Computed values

## Sr8AgSn2 in C2/m, monoclinic, 119Sn Mössbauer effect
DFT-r2SCAN results
isomeric shift of Sn referred to CaSnO3 or SnO2: 1.88 mm/s